| compound | space group | system | theory | remark | result |
|---|---|---|---|---|---|
| orthorhombic BaCaZnTe3 | Cmcm | neutral V_{Zn} defect, supercell size: 36 atoms | LDA | doubtful: the moment doesn't fit the electron count, so bands are partly filled on this k-mesh | total spin moment per cell 0.514 μ_B; largest single-site spin moment (m_max) 0.183 μ_B |
| trigonal FeCoAl | P3m1 | neutral V_{Fe} defect (14-fold site), supercell size: 36 atoms | PBEsol+DMFT | - | largest paramagnetic-state d-shell local moment at long times 2.407 μ_B; maximum instantaneous local moment of a d shell 2.667 μ_B |
| hexagonal YMnC2 | P63/mmc | neutral V_{C} defect, supercell size: 32 atoms | HISS | - | average DOS within approximately ±0.4 eV of the Fermi level 0.204 states/eV per atom; spin polarization near EF -13.68 %; largest single-site spin moment (m_max) 3.701 μ_B |
| orthorhombic Sc2SbBi | Pbcm | (100) facet, 8.3 Å thick layer | rev-vdW-DF2 | doubtful | vacuum work function 4.5 eV |